Relaxed structures from a DFT study of Ti substituting for Cu at the coincidence interface of Al-terminated θ-CuAl2(001) with Ti(0001)

They can include metastable forms and reference structures, such as a clean host or a free molecule. Learned potentials proposed many of the starting structures, and made any amorphous part.

A periodic cell (Al60Cu29Ti61, net moment 1.5 μB), relaxed in r2SCAN with the first 33 atoms held:
150
Lattice="6.0007 6.0007 0 -12.0015 6.0007 0 -1.7239 -0.3663 21.6312" pbc="T T T"
Cu -4.832 5.656 0.276
Al -7.832 8.625 0.277
Al -4.163 10.399 0.41
Al -1.536 2.36 0.466
Ti 0.922 6.165 18.392
Ti -7.492 8.605 18.368
Ti -3.84 4.972 18.502
Ti -0.301 1.353 18.566
Ti -6.139 2.636 18.611
Ti 3.599 5.186 18.623
Ti -8.747 3.722 18.656
Ti -0.957 4.064 18.813
Ti -9.323 6.45 18.86
Ti -4.796 7.582 18.874
Ti 1.766 3.114 19.14
Ti -6.548 5.341 19.232
Ti -2.065 6.854 19.246
Ti -3.009 1.9 19.301
Ti -5.499 10.45 19.293
Cu -2.578 4.207 20.701
Cu 0.561 7.338 20.675
Cu -8.02 9.751 20.707
Al -4.906 3.702 20.839
Cu -11.01 6.674 20.825
Al 1.985 5.353 20.946
Al -6.831 7.6 20.859
Al -1.377 0.163 21.082
Al -0.518 2.738 21.098
Al -9.131 5.097 21.092
Al -7.426 2.849 21.201
Al -4.099 6.186 21.247
Cu -3.94 8.69 21.194
Al -0.828 5.589 21.53
Cu -3.852 7.798 1.29
Cu -6.901 10.864 1.296
Cu -1.076 4.841 1.374
Cu -10.04 7.78 1.388
Cu 2.006 7.764 1.383
Cu -6.775 4.505 1.492
Al -7.931 6.684 2.382
Al -6.021 8.688 2.422
Al 2.973 3.853 2.538
Al 0.011 2.793 2.624
Al -3.062 3.81 2.575
Al 1.02 5.745 2.636
Al -2 6.8 2.586
Al 4.072 6.778 2.625
Al -2.901 9.731 2.603
Al -10.858 5.707 2.656
Al -4.994 5.77 2.721
Al -0.006 8.601 2.715
Cu -4.046 7.798 3.73
Cu -6.942 10.743 3.707
Cu -3.946 1.76 3.792
Cu -1.015 4.783 3.759
Cu -9.965 7.778 3.765
Cu -7.018 4.767 3.872
Al -0.038 0.827 4.943
Al 1.05 3.871 4.949
Al -3.122 5.712 4.882
Al 2.989 5.686 4.938
Al -7.938 8.748 4.932
Al -1.98 8.691 4.936
Al -4.966 9.796 4.899
Al -1.928 2.741 4.957
Al -4.976 3.81 5.007
Al -9.048 5.774 4.989
Al -6.129 6.808 5.019
Al -0.03 6.857 4.971
Cu -1.047 4.841 6.14
Cu -4.118 7.721 6.146
Cu -6.926 10.759 6.149
Cu -3.966 1.775 6.181
Cu -9.999 7.841 6.168
Cu -7.093 4.71 6.305
Al -2.003 6.974 7.071
Al -3.302 9.86 7.073
Al -1.888 0.726 7.222
Al -0.156 2.843 7.244
Al 3.143 3.803 7.322
Al -3.141 3.946 7.266
Al 1.127 5.675 7.263
Al -5.907 2.756 7.419
Al -11.048 5.961 7.424
Al -6.06 8.726 7.438
Al -5.174 5.759 7.469
Al -8.033 6.784 7.471
Cu -1.155 5.206 8.54
Cu -3.685 1.691 8.567
Cu -3.908 7.892 8.627
Cu -10.191 8.116 8.592
Cu -6.804 10.788 8.784
Ti -7.546 4.404 9.027
Al -0.531 1.285 9.529
Al -1.47 7.739 9.589
Al -4.502 10.033 9.597
Al -3.525 5.72 9.714
Al -2.292 3.352 9.794
Al 0.411 3.8 9.795
Al 3.015 5.158 9.777
Al -9.266 6.265 9.837
Al 0.708 6.411 9.845
Al -6.063 6.706 9.842
Al -7.945 8.673 9.756
Al -5.075 3.26 9.949
Ti -3.224 1.297 11.426
Ti -1.46 5.547 11.372
Ti -10.353 8.072 11.491
Ti -3.197 8.135 11.501
Ti -6.964 4.251 11.708
Ti -12.375 5.768 11.665
Ti -5.846 8.916 11.706
Ti -7.73 7.03 11.921
Ti 1.299 4.979 12.014
Ti -0.948 2.593 12.089
Ti -3.561 3.957 12.098
Ti -9.682 4.824 12.12
Ti 0.058 7.57 12.201
Ti -8.33 9.718 12.348
Ti -4.851 6.17 12.375
Ti -2.061 7.023 13.923
Ti -0.893 4.58 14.006
Ti 3.88 5.787 13.972
Ti -9.402 6.844 14.026
Ti -3.127 2.261 14.128
Ti 1.562 3.344 14.12
Ti -5.574 3.422 14.094
Ti -4.494 8.14 14.125
Ti -5.676 10.57 14.071
Ti -6.836 5.763 14.181
Ti -8.324 3.62 14.283
Ti -0.003 1.219 14.416
Ti 1.251 6.073 14.474
Ti -7.162 8.356 14.486
Ti -3.515 4.909 14.686
Ti -0.265 7.558 16.042
Ti -8.619 9.962 16.096
Ti -9.813 5.059 16.237
Ti -1.403 2.774 16.297
Ti -5.069 6.356 16.345
Ti -2.966 0.622 16.526
Ti -6.647 4.173 16.601
Ti 0.772 4.229 16.635
Ti -1.704 5.427 16.639
Ti -7.699 6.608 16.65
Ti -10.187 7.725 16.6
Ti -5.391 9 16.629
Ti -4.121 3.013 16.708
Ti -12.467 5.436 16.668
Ti -2.892 7.884 16.688

A periodic cell (Al60Cu29Ti61, net moment 1 μB), relaxed in r2SCAN with the first 33 atoms held:
150
Lattice="6.0007 6.0007 0 -12.0015 6.0007 0 -1.7239 -0.3663 21.6312" pbc="T T T"
Cu -4.832 5.656 0.276
Al -7.832 8.625 0.277
Al -4.163 10.399 0.41
Al -1.536 2.36 0.466
Ti 0.922 6.165 18.392
Ti -7.492 8.605 18.368
Ti -3.84 4.972 18.502
Ti -0.301 1.353 18.566
Ti -6.139 2.636 18.611
Ti 3.599 5.186 18.623
Ti -8.747 3.722 18.656
Ti -0.957 4.064 18.813
Ti -9.323 6.45 18.86
Ti -4.796 7.582 18.874
Ti 1.766 3.114 19.14
Ti -6.548 5.341 19.232
Ti -2.065 6.854 19.246
Ti -3.009 1.9 19.301
Ti -5.499 10.45 19.293
Cu -2.578 4.207 20.701
Cu 0.561 7.338 20.675
Cu -8.02 9.751 20.707
Al -4.906 3.702 20.839
Cu -11.01 6.674 20.825
Al 1.985 5.353 20.946
Al -6.831 7.6 20.859
Al -1.377 0.163 21.082
Al -0.518 2.738 21.098
Al -9.131 5.097 21.092
Al -7.426 2.849 21.201
Al -4.099 6.186 21.247
Cu -3.94 8.69 21.194
Al -0.828 5.589 21.53
Cu -3.814 7.781 1.308
Cu -6.909 10.81 1.29
Cu -1.014 4.787 1.392
Cu -10.031 7.728 1.397
Cu 2.062 7.687 1.379
Cu -6.741 4.494 1.484
Al -7.893 6.656 2.397
Al -5.969 8.637 2.403
Al 0.041 2.727 2.64
Al -3.006 3.745 2.584
Al 2.978 3.74 2.581
Al -10.867 5.64 2.646
Al 1.054 5.686 2.64
Al 4.113 6.718 2.615
Al -1.945 6.76 2.594
Al -2.849 9.712 2.614
Al -4.898 5.731 2.721
Al 0.043 8.565 2.692
Cu -6.945 10.635 3.687
Cu -6.924 4.712 3.846
Cu -0.974 4.724 3.781
Cu -9.936 7.657 3.803
Cu 2.096 7.7 3.775
Cu -3.957 7.77 3.767
Al -0.027 0.702 4.888
Al -1.856 2.659 4.946
Al 2.973 5.578 4.874
Al -3.032 5.702 4.947
Al -4.949 9.729 4.885
Al -4.862 3.744 4.982
Al 1.092 3.722 4.988
Al -8.948 5.638 4.981
Al -6.017 6.809 4.994
Al 0.022 6.773 4.979
Al -7.963 8.607 4.968
Al -1.879 8.658 5.009
Cu -7.021 10.586 6.12
Cu -3.893 1.669 6.157
Cu -6.88 4.718 6.239
Cu -0.962 4.742 6.159
Cu -3.969 7.797 6.199
Cu -10.036 7.594 6.258
Al -10.87 5.353 7.041
Al -1.787 0.674 7.06
Al -1.961 6.837 7.249
Al -5.85 2.568 7.329
Al -0.002 2.766 7.343
Al -3.04 3.818 7.267
Al 1.217 5.559 7.261
Al -4.915 5.841 7.319
Al 3.009 3.529 7.438
Al -7.969 6.7 7.457
Al -6.03 8.648 7.461
Al -2.724 9.657 7.495
Cu -1.048 4.99 8.541
Cu -3.548 1.565 8.564
Cu -6.833 10.8 8.646
Cu -6.557 4.54 8.687
Cu -3.922 7.871 8.765
Ti -10.408 7.106 8.982
Al -1.073 1.229 9.545
Al -1.439 8.205 9.593
Al -4.698 10.171 9.622
Al 2.994 5.185 9.737
Al -3.692 5.625 9.738
Al 0.56 3.589 9.812
Al -8.478 5.49 9.8
Al 0.608 6.404 9.767
Al -6.052 6.805 9.833
Al -8.106 8.582 9.783
Al -4.951 3.088 9.946
Al -2.335 3.415 9.869
Ti -1.537 5.611 11.335
Ti -3.277 1.261 11.444
Ti -12.589 5.666 11.549
Ti -3.211 8.291 11.547
Ti -6.837 4.354 11.573
Ti -10.5 7.798 11.691
Ti -5.964 8.926 11.736
Ti -7.847 7.028 11.929
Ti 1.165 4.968 11.995
Ti -1.041 2.641 12.138
Ti -3.629 4.01 12.114
Ti -9.745 4.971 12.121
Ti -0.005 7.619 12.135
Ti -8.449 9.703 12.35
Ti -4.801 6.297 12.388
Ti -2.088 7.067 13.906
Ti -0.942 4.609 14.01
Ti 3.825 5.79 13.976
Ti -5.709 10.624 14.029
Ti -3.182 2.28 14.136
Ti 1.518 3.354 14.133
Ti -5.606 3.454 14.064
Ti -9.374 6.862 14.144
Ti -4.476 8.226 14.149
Ti -8.302 3.706 14.196
Ti -6.795 5.828 14.156
Ti -0.03 1.24 14.393
Ti 1.213 6.096 14.424
Ti -7.162 8.409 14.477
Ti -3.534 4.934 14.704
Ti -0.275 7.581 16.027
Ti -8.65 9.962 16.103
Ti -1.431 2.785 16.295
Ti -9.832 5.049 16.251
Ti -5.071 6.385 16.349
Ti -2.997 0.627 16.522
Ti -6.658 4.195 16.584
Ti 0.745 4.248 16.629
Ti -12.493 5.456 16.644
Ti -7.708 6.63 16.643
Ti -10.219 7.735 16.636
Ti -5.41 9.021 16.643
Ti -4.138 3.026 16.71
Ti -1.716 5.452 16.651
Ti -2.895 7.923 16.679

A periodic cell (Al60Cu29Ti61, net moment 1.5 μB), relaxed in r2SCAN with the first 33 atoms held:
150
Lattice="6.0007 6.0007 0 -12.0015 6.0007 0 -1.7239 -0.3663 21.6312" pbc="T T T"
Cu -4.832 5.656 0.276
Al -7.832 8.625 0.277
Al -4.163 10.399 0.41
Al -1.536 2.36 0.466
Ti 0.922 6.165 18.392
Ti -7.492 8.605 18.368
Ti -3.84 4.972 18.502
Ti -0.301 1.353 18.566
Ti -6.139 2.636 18.611
Ti 3.599 5.186 18.623
Ti -8.747 3.722 18.656
Ti -0.957 4.064 18.813
Ti -9.323 6.45 18.86
Ti -4.796 7.582 18.874
Ti 1.766 3.114 19.14
Ti -6.548 5.341 19.232
Ti -2.065 6.854 19.246
Ti -3.009 1.9 19.301
Ti -5.499 10.45 19.293
Cu -2.578 4.207 20.701
Cu 0.561 7.338 20.675
Cu -8.02 9.751 20.707
Al -4.906 3.702 20.839
Cu -11.01 6.674 20.825
Al 1.985 5.353 20.946
Al -6.831 7.6 20.859
Al -1.377 0.163 21.082
Al -0.518 2.738 21.098
Al -9.131 5.097 21.092
Al -7.426 2.849 21.201
Al -4.099 6.186 21.247
Cu -3.94 8.69 21.194
Al -0.828 5.589 21.53
Cu -3.828 7.797 1.285
Cu -6.88 10.87 1.296
Cu -1.033 4.847 1.379
Cu -10.015 7.803 1.379
Cu 2.041 7.76 1.385
Cu -6.747 4.506 1.485
Al -7.905 6.676 2.344
Al -5.996 8.683 2.421
Al 3.014 3.879 2.539
Al 0.043 2.808 2.619
Al -3 3.8 2.586
Al -10.821 5.729 2.635
Al 1.052 5.768 2.64
Al -1.956 6.81 2.583
Al 4.109 6.782 2.629
Al -2.866 9.732 2.6
Al -4.925 5.747 2.719
Al 0.033 8.605 2.717
Cu -9.903 7.797 3.74
Cu -3.996 7.797 3.719
Cu -6.89 10.751 3.712
Cu -3.899 1.765 3.796
Cu -6.978 4.766 3.846
Cu -0.973 4.803 3.771
Al 0.004 0.858 4.894
Al 1.107 3.908 4.932
Al -3.063 5.734 4.907
Al -7.893 8.773 4.917
Al -4.886 9.81 4.877
Al -1.881 2.763 4.965
Al -4.914 3.808 5.003
Al 3.065 5.7 4.963
Al -9.011 5.769 4.961
Al -6.066 6.81 4.985
Al 0.026 6.86 4.986
Al -1.949 8.695 4.984
Cu -4.037 7.761 6.14
Cu -9.944 7.917 6.125
Cu -3.884 1.763 6.18
Cu -7.021 4.704 6.233
Cu -0.975 4.851 6.158
Cu -6.831 10.764 6.165
Al -0.081 2.818 7.24
Al -10.935 6.01 7.225
Al -2.016 6.934 7.169
Al -6.128 8.609 7.224
Al -3.263 9.875 7.228
Al -1.815 0.653 7.317
Al -3.061 3.939 7.279
Al 1.24 5.651 7.268
Al -5.895 2.681 7.371
Al 3.264 3.798 7.399
Al -5.061 5.735 7.38
Al -8.027 6.733 7.367
Cu -3.643 1.765 8.56
Cu -1.027 5.174 8.554
Cu -10.088 7.953 8.587
Cu -7.178 4.473 8.672
Cu -4.259 7.811 8.656
Ti -6.008 10.585 9.196
Al -0.451 1.298 9.573
Al -1.406 7.891 9.626
Al -3.425 5.774 9.744
Al -7.91 8.574 9.728
Al -2.185 3.362 9.779
Al 0.629 3.783 9.77
Al 3.305 5.236 9.76
Al -9.027 6.088 9.84
Al 0.818 6.436 9.823
Al -6.15 6.457 9.798
Al -3.409 9.629 9.888
Al -5.025 3.368 9.956
Ti -1.259 5.501 11.329
Ti -3.164 1.369 11.404
Ti -5.605 8.785 11.414
Ti -7.194 4.271 11.46
Ti -10.278 7.982 11.477
Ti -12.493 5.92 11.81
Ti -2.968 7.843 11.794
Ti 1.503 5.003 12.006
Ti -7.614 7.064 11.993
Ti -0.86 2.655 12.099
Ti -3.454 3.99 12.089
Ti 0.038 7.661 12.14
Ti -9.834 4.873 12.199
Ti -5.001 6.044 12.31
Ti -8.122 9.694 12.255
Ti -0.929 4.526 14.037
Ti 3.795 5.736 14.006
Ti -9.43 6.853 14.04
Ti -3.155 2.262 14.101
Ti -5.638 3.402 14.057
Ti 1.593 3.374 14.066
Ti -2.043 6.958 14.085
Ti -4.61 8.061 14.065
Ti -5.769 10.531 14.119
Ti -8.417 3.553 14.248
Ti -6.921 5.697 14.205
Ti 1.157 6.114 14.447
Ti -0.035 1.223 14.458
Ti -7.231 8.311 14.563
Ti -3.598 4.909 14.676
Ti -0.274 7.544 16.084
Ti -9.848 5.054 16.216
Ti -8.653 9.942 16.152
Ti -1.443 2.748 16.332
Ti -5.102 6.34 16.361
Ti -3.012 0.612 16.515
Ti -6.689 4.148 16.577
Ti 0.738 4.23 16.608
Ti -1.746 5.408 16.634
Ti -10.217 7.724 16.599
Ti -5.417 8.988 16.614
Ti -4.15 3.019 16.684
Ti -12.497 5.426 16.683
Ti -7.729 6.58 16.677
Ti -2.923 7.874 16.697

A periodic cell (Al60Cu29Ti61, net moment 0.6 μB), relaxed in r2SCAN with the first 33 atoms held:
150
Lattice="6.0007 6.0007 0 -12.0015 6.0007 0 -1.7239 -0.3663 21.6312" pbc="T T T"
Cu -4.832 5.656 0.276
Al -7.832 8.625 0.277
Al -4.163 10.399 0.41
Al -1.536 2.36 0.466
Ti 0.922 6.165 18.392
Ti -7.492 8.605 18.368
Ti -3.84 4.972 18.502
Ti -0.301 1.353 18.566
Ti -6.139 2.636 18.611
Ti 3.599 5.186 18.623
Ti -8.747 3.722 18.656
Ti -0.957 4.064 18.813
Ti -9.323 6.45 18.86
Ti -4.796 7.582 18.874
Ti 1.766 3.114 19.14
Ti -6.548 5.341 19.232
Ti -2.065 6.854 19.246
Ti -3.009 1.9 19.301
Ti -5.499 10.45 19.293
Cu -2.578 4.207 20.701
Cu 0.561 7.338 20.675
Cu -8.02 9.751 20.707
Al -4.906 3.702 20.839
Cu -11.01 6.674 20.825
Al 1.985 5.353 20.946
Al -6.831 7.6 20.859
Al -1.377 0.163 21.082
Al -0.518 2.738 21.098
Al -9.131 5.097 21.092
Al -7.426 2.849 21.201
Al -4.099 6.186 21.247
Cu -3.94 8.69 21.194
Al -0.828 5.589 21.53
Cu -3.853 7.798 1.29
Cu -6.901 10.865 1.296
Cu -1.076 4.844 1.374
Cu -10.04 7.781 1.387
Cu 2.005 7.768 1.382
Cu -6.776 4.506 1.493
Al -7.932 6.685 2.382
Al -6.022 8.689 2.421
Al 2.972 3.855 2.536
Al 0.011 2.796 2.622
Al -3.063 3.813 2.574
Al 1.02 5.748 2.635
Al -2 6.803 2.586
Al 4.072 6.781 2.624
Al -2.902 9.732 2.603
Al -10.857 5.709 2.655
Al -4.995 5.772 2.721
Al -0.006 8.604 2.715
Cu -4.047 7.799 3.73
Cu -6.943 10.746 3.705
Cu -3.946 1.762 3.791
Cu -1.016 4.786 3.758
Cu -9.965 7.781 3.764
Cu -7.02 4.768 3.872
Al -0.038 0.833 4.939
Al 1.049 3.874 4.948
Al -3.123 5.715 4.882
Al 2.988 5.691 4.937
Al -1.982 8.693 4.937
Al -7.938 8.751 4.928
Al -4.967 9.798 4.896
Al -1.929 2.745 4.956
Al -4.977 3.813 5.006
Al -9.049 5.777 4.988
Al -6.13 6.808 5.02
Al -0.031 6.861 4.97
Cu -1.048 4.846 6.139
Cu -4.121 7.723 6.147
Cu -6.927 10.764 6.145
Cu -3.966 1.779 6.179
Cu -9.997 7.846 6.166
Cu -7.095 4.71 6.306
Al -2.006 6.976 7.074
Al -3.31 9.864 7.072
Al -1.886 0.737 7.219
Al -0.153 2.851 7.246
Al 3.141 3.809 7.316
Al -3.141 3.949 7.267
Al 1.127 5.682 7.262
Al -5.907 2.757 7.417
Al -11.047 5.969 7.418
Al -6.062 8.726 7.436
Al -5.173 5.76 7.473
Al -8.033 6.784 7.469
Cu -1.151 5.207 8.54
Cu -3.687 1.698 8.565
Cu -3.909 7.898 8.631
Cu -10.187 8.124 8.59
Cu -6.814 10.798 8.761
Ti -7.559 4.394 9.025
Al -0.52 1.284 9.53
Al -1.466 7.735 9.589
Al -4.526 10.037 9.6
Al -3.517 5.728 9.719
Al -2.287 3.353 9.792
Al 0.413 3.801 9.799
Al 3.011 5.148 9.775
Al -9.271 6.263 9.823
Al 0.713 6.412 9.845
Al -7.931 8.674 9.755
Al -5.074 3.273 9.942
Al -6.068 6.682 9.851
Ti -3.218 1.297 11.418
Ti -1.45 5.545 11.373
Ti -10.348 8.066 11.489
Ti -3.185 8.151 11.504
Ti -6.96 4.254 11.701
Ti -12.423 5.742 11.651
Ti -5.844 8.886 11.721
Ti -7.753 7.023 11.917
Ti 1.307 4.981 12.015
Ti -0.941 2.588 12.087
Ti -3.558 3.963 12.096
Ti -9.688 4.838 12.116
Ti 0.063 7.58 12.198
Ti -4.833 6.181 12.385
Ti -8.329 9.708 12.353
Ti -2.054 7.026 13.921
Ti -0.893 4.577 14.009
Ti 3.876 5.784 13.978
Ti -9.401 6.847 14.034
Ti -3.126 2.261 14.124
Ti 1.56 3.342 14.119
Ti -5.571 3.429 14.095
Ti -4.482 8.146 14.135
Ti -5.678 10.572 14.067
Ti -6.83 5.773 14.177
Ti -8.318 3.63 14.267
Ti -0.006 1.217 14.418
Ti 1.247 6.076 14.472
Ti -7.155 8.358 14.488
Ti -3.511 4.911 14.689
Ti -0.264 7.564 16.039
Ti -8.62 9.96 16.095
Ti -9.814 5.057 16.233
Ti -1.404 2.775 16.299
Ti -5.068 6.357 16.346
Ti -2.967 0.622 16.527
Ti -6.647 4.176 16.596
Ti 0.772 4.231 16.635
Ti -1.702 5.432 16.644
Ti -7.699 6.611 16.648
Ti -10.189 7.726 16.605
Ti -5.391 9.002 16.634
Ti -4.12 3.014 16.708
Ti -12.468 5.435 16.669
Ti -2.89 7.892 16.686

A periodic cell (Al60Cu29Ti61, net moment 0.5 μB), relaxed in r2SCAN with the first 33 atoms held:
150
Lattice="6.0007 6.0007 0 -12.0015 6.0007 0 -1.7239 -0.3663 21.6312" pbc="T T T"
Cu -4.832 5.656 0.276
Al -7.832 8.625 0.277
Al -4.163 10.399 0.41
Al -1.536 2.36 0.466
Ti 0.922 6.165 18.392
Ti -7.492 8.605 18.368
Ti -3.84 4.972 18.502
Ti -0.301 1.353 18.566
Ti -6.139 2.636 18.611
Ti 3.599 5.186 18.623
Ti -8.747 3.722 18.656
Ti -0.957 4.064 18.813
Ti -9.323 6.45 18.86
Ti -4.796 7.582 18.874
Ti 1.766 3.114 19.14
Ti -6.548 5.341 19.232
Ti -2.065 6.854 19.246
Ti -3.009 1.9 19.301
Ti -5.499 10.45 19.293
Cu -2.578 4.207 20.701
Cu 0.561 7.338 20.675
Cu -8.02 9.751 20.707
Al -4.906 3.702 20.839
Cu -11.01 6.674 20.825
Al 1.985 5.353 20.946
Al -6.831 7.6 20.859
Al -1.377 0.163 21.082
Al -0.518 2.738 21.098
Al -9.131 5.097 21.092
Al -7.426 2.849 21.201
Al -4.099 6.186 21.247
Cu -3.94 8.69 21.194
Al -0.828 5.589 21.53
Cu -3.799 7.79 1.298
Cu -6.857 10.836 1.306
Cu -0.944 4.788 1.398
Cu 2.103 7.689 1.385
Cu -9.991 7.758 1.385
Cu -6.709 4.499 1.482
Al -7.853 6.651 2.373
Al -5.948 8.659 2.434
Al 0.088 2.74 2.632
Al -2.941 3.754 2.588
Al 3.067 3.799 2.588
Al 1.118 5.7 2.642
Al 4.17 6.744 2.64
Al -1.913 6.763 2.571
Al -2.802 9.718 2.591
Al -10.793 5.672 2.665
Al -4.85 5.73 2.712
Al 0.086 8.579 2.695
Cu -3.925 7.795 3.745
Cu -6.843 10.694 3.722
Cu -3.857 1.716 3.777
Cu -6.875 4.726 3.849
Cu -0.91 4.747 3.793
Cu -9.85 7.708 3.757
Al -1.808 2.682 4.94
Al 1.168 3.79 4.945
Al 3.086 5.623 4.943
Al -2.985 5.704 4.904
Al -7.837 8.692 4.935
Al 0.077 0.765 4.958
Al -4.801 3.772 4.99
Al -8.898 5.683 4.986
Al -5.966 6.818 4.981
Al 0.076 6.794 4.98
Al -1.843 8.682 4.993
Al -4.831 9.79 4.962
Cu -3.835 1.688 6.146
Cu -9.884 7.726 6.142
Cu -6.854 4.718 6.238
Cu -0.912 4.761 6.204
Cu -3.919 7.786 6.164
Cu -6.839 10.702 6.158
Al -1.882 6.877 7.113
Al -1.77 0.696 7.222
Al 0.078 2.753 7.26
Al -2.972 3.769 7.299
Al -10.772 5.628 7.335
Al 1.239 5.576 7.323
Al -4.867 5.792 7.311
Al -7.785 6.77 7.34
Al -5.796 2.653 7.36
Al 3.194 3.702 7.361
Al -5.903 8.709 7.416
Al -2.771 9.708 7.502
Cu -3.697 1.585 8.51
Cu -9.877 7.629 8.544
Cu -6.676 4.597 8.722
Cu -3.85 7.758 8.673
Cu -6.747 10.725 8.699
Ti -1.033 4.965 8.803
Al -0.32 1.233 9.429
Al 1.139 3.611 9.631
Al -1.462 7.934 9.579
Al -8.69 5.755 9.715
Al -7.98 8.664 9.748
Al -4.604 9.969 9.654
Al 3.238 5.441 9.757
Al -3.615 5.535 9.759
Al -5.951 6.847 9.822
Al -2.362 3.072 9.868
Al 0.744 6.45 9.878
Al -5.026 3.127 10.02
Ti -10.288 7.571 11.367
Ti -7.071 4.247 11.521
Ti -1.569 5.618 11.489
Ti -3.308 8.134 11.528
Ti -3.287 1.249 11.641
Ti -12.513 5.746 11.623
Ti -5.999 9.02 11.782
Ti 1.099 4.916 11.941
Ti -7.715 6.997 11.938
Ti -0.76 2.661 11.959
Ti -3.558 3.941 12.143
Ti -9.754 4.836 12.158
Ti -0.057 7.631 12.206
Ti -8.564 9.687 12.251
Ti -4.909 6.142 12.37
Ti -0.982 4.543 14.013
Ti 3.793 5.709 13.958
Ti -9.477 6.847 14.038
Ti -2.146 7.029 13.964
Ti 1.456 3.329 14.112
Ti -5.621 3.42 14.07
Ti -4.589 8.145 14.125
Ti -5.739 10.59 14.104
Ti -3.113 2.297 14.197
Ti -6.892 5.76 14.184
Ti -8.379 3.625 14.253
Ti -0.127 1.233 14.386
Ti 1.196 6.098 14.364
Ti -7.265 8.385 14.46
Ti -3.606 4.93 14.711
Ti -0.3 7.558 16.03
Ti -8.687 9.942 16.117
Ti -9.855 5.053 16.251
Ti -1.445 2.758 16.376
Ti -5.121 6.359 16.367
Ti -3.027 0.608 16.506
Ti -6.693 4.175 16.582
Ti 0.725 4.258 16.609
Ti -1.751 5.431 16.649
Ti -7.75 6.624 16.634
Ti -10.258 7.725 16.597
Ti -5.446 9.005 16.627
Ti -4.163 3.021 16.716
Ti -12.515 5.442 16.657
Ti -2.933 7.89 16.684

A periodic cell (Al60Cu29Ti61, net moment 1.2 μB), relaxed in r2SCAN with the first 33 atoms held:
150
Lattice="6.0007 6.0007 0 -12.0015 6.0007 0 -1.7239 -0.3663 21.6312" pbc="T T T"
Cu -4.832 5.656 0.276
Al -7.832 8.625 0.277
Al -4.163 10.399 0.41
Al -1.536 2.36 0.466
Ti 0.922 6.165 18.392
Ti -7.492 8.605 18.368
Ti -3.84 4.972 18.502
Ti -0.301 1.353 18.566
Ti -6.139 2.636 18.611
Ti 3.599 5.186 18.623
Ti -8.747 3.722 18.656
Ti -0.957 4.064 18.813
Ti -9.323 6.45 18.86
Ti -4.796 7.582 18.874
Ti 1.766 3.114 19.14
Ti -6.548 5.341 19.232
Ti -2.065 6.854 19.246
Ti -3.009 1.9 19.301
Ti -5.499 10.45 19.293
Cu -2.578 4.207 20.701
Cu 0.561 7.338 20.675
Cu -8.02 9.751 20.707
Al -4.906 3.702 20.839
Cu -11.01 6.674 20.825
Al 1.985 5.353 20.946
Al -6.831 7.6 20.859
Al -1.377 0.163 21.082
Al -0.518 2.738 21.098
Al -9.131 5.097 21.092
Al -7.426 2.849 21.201
Al -4.099 6.186 21.247
Cu -3.94 8.69 21.194
Al -0.828 5.589 21.53
Cu -3.819 7.818 1.301
Cu -6.851 10.86 1.286
Cu -1.005 4.847 1.375
Cu -9.999 7.794 1.388
Cu 2.034 7.782 1.379
Cu -6.725 4.533 1.491
Al -7.874 6.694 2.386
Al -5.968 8.693 2.443
Al 3.045 3.853 2.538
Al 0.053 2.787 2.612
Al -3.017 3.839 2.551
Al -10.783 5.711 2.638
Al 1.092 5.758 2.624
Al -1.949 6.824 2.581
Al 4.111 6.766 2.587
Al -2.816 9.745 2.602
Al -4.902 5.812 2.72
Al 0.044 8.629 2.721
Cu -0.956 4.811 3.745
Cu -6.86 10.749 3.688
Cu -3.883 1.782 3.781
Cu -9.873 7.793 3.764
Cu -3.958 7.852 3.767
Cu -6.916 4.791 3.857
Al 0.099 0.84 4.836
Al -1.841 2.776 4.889
Al 1.128 3.897 4.915
Al 3.044 5.691 4.886
Al -3.05 5.775 4.924
Al 0.022 6.881 4.934
Al -7.853 8.759 4.927
Al -4.854 3.812 5.008
Al -8.932 5.777 5.015
Al -5.992 6.859 5.011
Al -1.903 8.768 5.026
Al -4.848 9.857 4.961
Cu -1.021 4.858 6.12
Cu -6.861 10.769 6.104
Cu -3.83 1.72 6.191
Cu -9.899 7.848 6.167
Cu -3.968 7.842 6.202
Cu -6.908 4.77 6.26
Al -1.503 0.949 6.881
Al -1.922 6.959 7.178
Al 0.116 3.008 7.285
Al 3.082 3.897 7.29
Al 1.017 5.726 7.251
Al -5.805 2.669 7.377
Al -3.051 3.793 7.351
Al -10.851 5.825 7.393
Al -4.925 5.818 7.361
Al -7.866 6.861 7.374
Al -5.983 8.821 7.405
Al -2.942 9.851 7.491
Cu -1.169 5.068 8.532
Cu -10 7.974 8.634
Cu -7.052 10.977 8.607
Ti -3.251 1.213 8.72
Cu -6.839 4.661 8.711
Cu -3.956 7.89 8.711
Al -0.398 1.227 9.454
Al -1.505 8.18 9.542
Al -3.544 5.659 9.685
Al -8.916 5.838 9.692
Al -4.901 10.066 9.672
Al 0.541 6.384 9.812
Al -7.777 8.669 9.773
Al -4.971 3.132 9.882
Al -2.256 3.325 9.884
Al 0.352 3.697 9.876
Al -5.974 6.752 9.87
Al 2.796 4.797 9.952
Ti -1.539 5.54 11.376
Ti -10.299 7.878 11.379
Ti -7.004 4.304 11.468
Ti -3.23 8.153 11.541
Ti -6.818 11.521 11.465
Ti -3.323 1.137 11.552
Ti -7.827 6.912 11.917
Ti -5.914 8.814 11.9
Ti -0.915 2.43 12.073
Ti -3.634 3.915 12.1
Ti -9.85 4.912 12.145
Ti 1.115 4.894 12.075
Ti -0.067 7.652 12.13
Ti -4.821 6.167 12.4
Ti -8.448 9.57 12.425
Ti -2.101 6.992 13.928
Ti -1.013 4.487 14.008
Ti 3.759 5.717 13.988
Ti -3.177 2.23 14.129
Ti 1.443 3.294 14.137
Ti -5.64 3.406 14.068
Ti -9.441 6.867 14.069
Ti -5.773 10.571 14.072
Ti -8.348 3.653 14.156
Ti -6.855 5.778 14.159
Ti -4.499 8.148 14.186
Ti -0.088 1.171 14.466
Ti 1.131 6.063 14.456
Ti -7.178 8.341 14.557
Ti -3.595 4.886 14.704
Ti -0.305 7.558 16.053
Ti -8.688 9.926 16.116
Ti -9.856 5.039 16.2
Ti -1.464 2.746 16.344
Ti -5.105 6.353 16.361
Ti -3.029 0.595 16.511
Ti -6.69 4.169 16.574
Ti 0.719 4.218 16.637
Ti -1.748 5.421 16.634
Ti -7.737 6.594 16.648
Ti -10.235 7.707 16.625
Ti -4.164 3.003 16.712
Ti -12.518 5.41 16.672
Ti -2.916 7.9 16.687
Ti -5.411 9 16.663
